{"compound": "CaPb2S3", "space_group": "I4/mmm", "method": "HSEsol", "CBM effective mass [m₀]": 0.23}
{"compound": "LiCuAg3Zn4", "space_group": "Imm2", "method": "r2SCAN+SOC", "mean density of states in a window of roughly ±0.2 eV centred on E_F [states/eV per atom]": 0.256}
{"compound": "TiPtNiMg", "space_group": "F-43m", "method": "SevenNet-0 (machine-learned potential)", "V/N [Å3/atom]": 14.8}
{"compound": "Zr6RuTeSe", "space_group": "P-6", "method": "vdW-DF-cx", "remark": "doubtful: it includes the strain energy of another functional's geometry", "formation enthalpy [eV per atom]": -0.69}
{"compound": "CoNi5S8", "space_group": "F-43m", "method": "DFT-HSE06", "remark": "doubtful: it includes the strain energy of another functional's geometry", "formation enthalpy [eV per atom]": -0.32}
{"compound": "K2AcBiTe4", "space_group": "P2/m", "method": "DFT-HSE06", "mass per unit volume [g/cm^3]": 5.382, "nearest-neighbor distance averaged over all atoms [Å]": 3.300, "unit cell dimension a [Å]": 8.140, "b lattice parameter [Å]": 4.701, "cell parameter along the c axis [Å]": 8.698, "angle between the a and c axes of the conventional cell [degrees]": 108.2}
{"compound": "Fe2O3", "space_group": "Ia-3", "method": "MACE-MPA-0 (machine-learned potential)", "bulk modulus [GPa]": 165, "experiment": "Fe2O3 (hematite, R-3c): bulk modulus = 228 GPa (diamond-anvil XRD)"}
{"compound": "HgCdTe2", "space_group": "P-4m2", "method": "DFT-PBEsol", "elastic constant C44 [GPa]": 19.65, "Poisson's ratio (Voigt–Reuss–Hill average)": 0.351, "polycrystalline longitudinal sound velocity [km/s]": 2.958, "transverse sound velocity v_t of the polycrystalline aggregate [km/s]": 1.416, "elastic-constant Debye temperature T_D [K]": 145.8}
{"compound": "C7H7ClO4", "space_group": "P-1", "method": "rVV10", "formation enthalpy [eV per atom]": -0.59}
{"compound": "PN9", "space_group": "R-3", "method": "HSE06+D3", "V/N [Å3/atom]": 16.1}
{"compound": "RuSi2", "space_group": "Pnnm", "system": "on the lattice of CoSi2", "method": "DFT-r2SCAN", "mean density of states in a window of roughly ±0.4 eV centred on E_F [states/eV per atom]": 0.506}
{"compound": "Cs4Ag2PAs", "space_group": "Amm2", "system": "-1.6% biaxial strain in the (100) plane", "method": "DFT-HSE06", "unit cell dimension a [Å]": 6.608, "b lattice parameter [Å]": 10.93, "cell parameter along the c axis [Å]": 8.007, "mass per unit volume [g/cm^3]": 4.900, "nearest-neighbor distance averaged over all atoms [Å]": 3.070, "shortest Cs–neighbor distance in the first coordination shell [Å]": 3.667}
{"compound": "Sn3Ge3Cl16", "space_group": "P1", "system": "+4.5% uniaxial strain along [100], other dimensions held", "method": "rVV10", "remark": "doubtful", "CBM effective mass [m₀]": 1.83}
{"compound": "NaLiZnO2", "space_group": "P3m1", "system": "-3.6% uniaxial strain along [0001], other dimensions held", "method": "TASK", "CBM effective mass [m₀]": 0.39}
{"compound": "Sr2Ca2MgCdP4", "space_group": "Cm", "system": "-1% uniaxial strain along [100]", "method": "DFT-r2SCAN", "longest Sr bond length in the first coordination shell [Å]": 3.209, "⟨ε_⊥⟩ [%]": 0.368}
{"compound": "CaLaBiZrO6", "space_group": "R3", "method": "DFT-r2SCAN", "remark": "doubtful", "CBM effective mass [m₀]": 0.86}
{"compound": "CoPt2Ni9", "space_group": "P4/mmm", "method": "DFT-r2SCAN", "mean density of states in a window of roughly ±0.4 eV centred on E_F [states/eV per atom]": 1.098, "spin polarization around the Fermi energy [%]": -70.90, "maximum atom-resolved spin moment [μ_B]": 2.034}
{"compound": "Ti2Co3NiAl10", "space_group": "Amm2", "system": "+0.8% uniaxial strain along [010]", "method": "DFT-PBEsol", "calculated bandgap [eV]": 0.00}
{"compound": "Sc6TeS4", "space_group": "C2/m", "method": "HISS", "calculated bandgap [eV]": 0.00}
{"compound": "Zn2SeTe", "space_group": "R3m", "method": "DFT-PBEsol", "bulk modulus [GPa]": 56}
{"compound": "C9H6CrO3", "space_group": "P2_1/m", "method": "DFT (LDA)", "CBM effective mass [m₀]": 3.13}
{"compound": "NbIrCoCu", "space_group": "F-43m", "method": "MACE-MPA-0 (machine-learned potential)", "formation enthalpy [eV per atom]": -0.16}
{"compound": "Zr2Au4Mg3", "space_group": "P-3m1", "method": "DFT-r2SCAN", "formation enthalpy [eV per atom]": -0.52}
{"compound": "Cu2CdSnSe4", "space_group": "C2", "method": "DFT (LDA)", "calculated bandgap [eV]": 0.00, "experiment": "Cu2CdSnSe4 (tetragonal, I-42m): band gap = 0.96 eV"}